compound; case; method; remark; surface reaction barrier starting from the adsorbed state [eV]; E_TS − E(separated reactants) [eV]
a-SiO2 with a surface OH coverage of 4.1 per nm²; reaction acetone → C3H6O* (in which the surface's O-Si bond parts), cell footprint 1.45 nm²; ωB97M-V//r2SCAN+rVV10; "r2SCAN+rVV10 missed its lab check on barriers; one patch of a glass that a learned potential made; the slab has a lower form"; 2.04; 0.90